{"compound": "Mg(ClO4)2·2H2O", "space_group": "C2/m", "system": "(100) surface, ending in O over O and 2 H, from the bulk band edges", "method": "HSE", "E_vac − E_CBM [eV]": 1.53}
{"compound": "ZnGa2O4(0 0 1) slab", "space_group": "Imma", "system": "terminated by half a plane of Ga2O4, with Ga beneath, from the bulk band edges", "method": "r²SCAN", "E_vac − E_CBM [eV]": 6.40}
{"compound": "ZrS3", "space_group": "Cmcm", "system": "(010) surface, ending in 2 S over Zr, from the bulk band edges", "method": "r2SCAN+rVV10", "E_vac − E_CBM [eV]": 4.86}
{"compound": "ordered Mg0.5Hg0.5Te(01-18) slab", "space_group": "R3m", "system": "MgHgTe2-terminated, with MgHgTe2 beneath, from the bulk band edges", "method": "r2SCAN+rVV10", "E_vac − E_CBM [eV]": 4.88}
{"compound": "Cd2ZnSe3(1 0 0) slab", "space_group": "Imm2", "system": "Cd2ZnSe3-terminated, with Cd2ZnSe3 beneath, from the bulk band edges", "method": "HSE", "E_vac − E_CBM [eV]": 4.52}
{"compound": "Cd(NH3)2B6O10N2H6(1 0 0) slab", "space_group": "Fdd2", "system": "terminated by O (out of CdN2O2), with B (out of NH3BO), O, B, half a plane of H, half a plane of O, half a plane of H, NH3O (out of NH3BO), HB, CdN2O (out of CdN2O2) and HB beneath, from the bulk band edges", "method": "r2SCAN+rVV10", "E_vac − E_CBM [eV]": 2.56}
{"compound": "Cu2HgGeTeS3(1 1 0) slab", "space_group": "Cm", "system": "terminated by half a plane of Hg, with S beneath, from the bulk band edges", "method": "r²SCAN", "E_vac − E_CBM [eV]": 4.90}
{"compound": "C16H36Ag2N4O5(0 0 1) slab", "space_group": "C2", "system": "H-terminated, with H, CH, CH (out of CH2) and H beneath, from the bulk band edges", "method": "HSE", "E_vac − E_CBM [eV]": -0.09}
{"compound": "ordered Hg0.25Zn0.75Se(1 0 0) slab", "space_group": "Pmn2_1", "system": "Se-terminated, with 2 Zn beneath, from the bulk band edges", "method": "r2SCAN+rVV10", "E_vac − E_CBM [eV]": 4.65}
{"compound": "BeZnSi2P4(1 1 0) slab", "space_group": "I-4", "system": "BeSiP2-terminated, with ZnSiP2 beneath, from the bulk band edges", "method": "r²SCAN", "E_vac − E_CBM [eV]": 4.23}
{"compound": "Bi2TiO5(1 0 1) slab", "space_group": "Pnma", "system": "terminated by half a plane of O, with O, Ti, half a plane of O and Bi beneath, from the bulk band edges", "method": "HSE", "E_vac − E_CBM [eV]": 3.33}
{"compound": "Ba2CaSnS4(1 0 -1) slab", "space_group": "P2/m", "system": "S-terminated, with BaSn beneath, from the bulk band edges", "method": "HSE", "E_vac − E_CBM [eV]": 2.14}
{"compound": "Ba2Ca(BO3)2(1 1 -2) slab", "space_group": "C2/m", "system": "O-terminated, with O and Ba beneath, from the bulk band edges", "method": "r²SCAN", "E_vac − E_CBM [eV]": 0.04}
{"compound": "Rb2Se3(0 1 0) slab", "space_group": "Cmc2_1", "system": "Rb-terminated, with Rb and 2 Se beneath, from the bulk band edges", "method": "HSE", "E_vac − E_CBM [eV]": 2.12}
{"compound": "Co2B2O5", "space_group": "P-1", "system": "(10-1) surface, ending in O over Co, from the bulk band edges", "method": "HSE", "E_vac − E_CBM [eV]": 2.07}
{"compound": "tetragonal Gd2Mo3O12(0 0 1) slab", "system": "O-terminated, with Mo beneath, from the bulk band edges", "method": "r²SCAN", "E_vac − E_CBM [eV]": 5.11}
{"compound": "MgNb3O8(4 0 -1) slab", "space_group": "Cm", "system": "terminated by 1.5 O (out of 2 O), with Nb beneath, from the bulk band edges", "method": "HSE", "E_vac − E_CBM [eV]": 3.55}
{"compound": "Ca5SnTe6(1 3 1) slab", "space_group": "C2/m", "system": "Ca5SnTe6-terminated, with Ca5SnTe6 beneath, from the bulk band edges", "method": "r2SCAN+rVV10", "E_vac − E_CBM [eV]": 2.75}
{"compound": "ordered CdSiAs1.5P0.5(1 0 1) slab", "space_group": "C2", "system": "As-terminated, with Cd2Si2AsP beneath, from the bulk band edges", "method": "r²SCAN", "E_vac − E_CBM [eV]": 3.96}
{"compound": "ordered Cd0.5Zn0.5Se(10-10) slab", "space_group": "P3m1", "system": "CdSe-terminated, with ZnSe beneath, from the bulk band edges", "method": "HSE", "E_vac − E_CBM [eV]": 4.23}
{"compound": "BaAl(BO3)F2", "space_group": "P-62c", "system": "(10-12) surface, ending in F (out of OF) over O (out of OF) and F, from the bulk band edges", "method": "r²SCAN", "E_vac − E_CBM [eV]": 0.71}
{"compound": "SrHo2S4(1 0 0) slab", "space_group": "Pnma", "system": "Sr-terminated, with S beneath, from the bulk band edges", "method": "r²SCAN", "remark": "4f levels left out", "E_vac − E_CBM [eV]": 2.68}
{"compound": "AgInP2O7(0 0 1) slab", "space_group": "P2_1/c", "system": "terminated by half a plane of O, with half a plane of O, P, P, O, O, half a plane of O, half a plane of O, O, Ag, 2 In, Ag, O, 2 O, 2 O, O, O, P, P, P, P, O, O, 2 O, 2 O and O beneath, from the bulk band edges", "method": "r²SCAN", "E_vac − E_CBM [eV]": 6.94}
{"compound": "PtN2(1 1 0) slab", "space_group": "Pa-3", "system": "N-terminated, with Pt (out of Pt2N2) and N beneath, from the bulk band edges", "method": "HSE", "E_vac − E_CBM [eV]": 3.17}
{"compound": "Sr2InAlS5(1 0 0) slab", "space_group": "Cmc2_1", "system": "Sr2InAlS5-terminated, with Sr2InAlS5 beneath, from the bulk band edges", "method": "r²SCAN", "E_vac − E_CBM [eV]": 3.05}
{"compound": "CuMg2GaS4(0 0 1) slab", "space_group": "I-42m", "system": "terminated by half a plane of Mg, with 2 S beneath, from the bulk band edges", "method": "r²SCAN", "E_vac − E_CBM [eV]": 4.50}
{"compound": "Rb2PdSe2(0 0 1) slab", "space_group": "Immm", "system": "Rb-terminated, with PdSe2 beneath, from the bulk band edges", "method": "r2SCAN+rVV10", "E_vac − E_CBM [eV]": 1.21}
{"compound": "In4Sn3O12(2 0 -1) slab", "space_group": "P1", "system": "O-terminated, with O and O beneath, from the bulk band edges", "method": "HSE", "E_vac − E_CBM [eV]": 5.24}
{"compound": "rhombohedral LaFeO3(11-20) slab", "system": "terminated by 2 O, with O beneath, from the bulk band edges", "method": "r2SCAN+U", "E_vac − E_CBM [eV]": 3.16}
{"compound": "CrN2(0001) slab", "space_group": "P6_3/mmc", "system": "N-terminated, with Cr beneath, from the bulk band edges", "method": "r²SCAN", "E_vac − E_CBM [eV]": 6.24}
{"compound": "Ag2W2O7(0 1 1) slab", "space_group": "P-1", "system": "Ag-terminated, with O beneath, from the bulk band edges", "method": "r²SCAN", "E_vac − E_CBM [eV]": 4.04}
{"compound": "Sr3MnSi2O8", "space_group": "P-3m1", "system": "(01-11) surface, ending in half a plane of Sr over O, from the bulk band edges", "method": "r2SCAN+U", "E_vac − E_CBM [eV]": -0.84}